First-principles data

A Re_Al center (4-fold site) in rhombohedral Al4C3 (1-in-28 replacement) was studied in SevenNet-0 (machine-learned potential), where its substitutional energy equals 0.36 eV.

ilmenite-type ZnGeO3 (R-3) was studied in DFT-HSE06, where its atomic volume equals 9.9 Å³ per atom.

Within DFT-HSE06, the (001) surface plane of monoclinic TlHfS2Cl (P2_1/m) (8.4 Å slab) is found to have an ionization potential of 6.76 eV.

The (010) surface plane of monoclinic PdTeSe (P2_1/m) (11.7 Å slab) was studied in DFT-PBEsol, where its γ_surf equals 0.80 J m-2.

An O_i^0 center in monoclinic ordered Sn0.75Ge0.25O2 (Cm) (supercell of 36 atoms) was studied in DFT-HSE06, where its calculated largest Eg near the Fermi energy equals 3.651 eV and its calculated E_gap (HOMO-LUMO) equals 3.651 eV.

Within DFT-PBEsol, a substitutional vanadium impurity at the Ge site in monoclinic CaMnGe2O7 (C2) (1-in-6 replacement) is found to have a substitutional energy of -2.82 eV.

Bi substituting for Sb in Ti6CSb (R-3) (1 in 4) was studied in DFT-HSE06, where its DOS within ~0.4 eV of EF equals 0.435 states/eV per atom.

Within AM05, the (001) surface plane of monoclinic SrAl2TiO6 (C2/c) (8.3 Å slab) is found to have an ionization potential of 5.71 eV.